First-principles data

Q: What does HSE06 give for a Mg dopant on a Hf site next to an Al dopant on a Hf site in baddeleyite-type HfO2 (remark: the host may rearrange around Al_Hf–Mg_Hf(0))?
A: The binding energy (positive = bound) for Al_Hf (q = 0) + Mg_Hf (q = 0) ⇌ (Al_Hf–Mg_Hf) (q = 0) is 1.11 eV.

Task: estimate the HSE06 result for a Sr dopant on a Zr site next to a Mg dopant on a Zr site in monoclinic ZrO2 (remark: the host may rearrange around Mg_Zr–Sr_Zr(0); the host may rearrange around Mg_Zr(+2); the host may rearrange around Sr_Zr(+2)).
Answer: binding energy (positive = bound) for Fermi level at the host's own trapped hole's level 0.03 eV